DFT results

## Nb3CrAl2Ge2 (P3m1)
PBEsol+SOC results
remark: not the ground state
net magnetic moment μ: 0.17 μB per atom

## RbK2P (Fm-3m)
hybrid DFT (HSE06) results
calculated bandgap energy: 1.67 eV

## Sn4Ge4SeSTe6 (Pm), +2% biaxial strain in the (001) plane
DFT-PBEsol results
V/N: 27.3 Å^3/atom

## Ag2IrI6 (R-3)
optB86b-vdW results
V/N: 31.5 Å^3/atom

## Cu2HgSnS4 (I-42m), at 8 GPa
WC results
V/N: 19.4 Å^3/atom

## Ta4WCr3N4 (Amm2)
MACE-MPA-0 (machine-learned potential) results
bulk modulus: 282 GPa

## ZrNb2Si2C5 (P3m1), P3m1 order with 10% unlike pairs
hybrid DFT (HSE06) results
remark: doubtful: it includes the strain energy of another functional's geometry
ΔE_f: -0.04 eV per atom

## MgZn2F6 (P-31m)
DFT (LDA) results
ΔE_f: -3.15 eV per atom

## InAlB2N4 (I-42m)
DFT (r2SCAN) results
a-axis length: 4.083 Å
unit cell dimension c: 8.667 Å
calculated density: 5.043 g cm⁻³
mean NN distance: 1.746 Å

## HfZrO4 (P-4m2), +1.2% biaxial strain in the (001) plane
GW (G0W0 from PBE) results
calculated bandgap energy: 5.61 eV

## Tb2O2Se (I4/mmm)
SevenNet-l3i5 (machine-learned potential) results
V/N: 18.2 Å^3/atom

## Cd2Hg2SeTe3 (Fmm2)
SOGGA11-X results
calculated lowest direct band-gap energy E_dir: 2.091 eV

## Al2Te5 (C2/m), on the lattice of Tl2Te5
DFT-PBEsol results
mean NN distance: 2.790 Å
mean Al-site bond distance (CN = 9): 3.495 Å

## Ba2La2Cu2Se3S3 (Pm), +4.5% biaxial strain in the (001) plane, other dimensions held
hybrid DFT (HSE06) results
calculated bandgap energy: 1.95 eV

## ReRh5Ni2 (I4/mmm)
DFT (r2SCAN) results
N(E) within ~0.2 eV of E_F: 1.013 states/eV per atom
spin polarization near the Fermi level: -21.17 %
largest single-site spin moment (m_max): 0.701 Bohr magnetons

## Cs2NaNF6 (Fm-3m), at 6 GPa
DFT (r2SCAN) results
electron band mass: 1.57 mₑ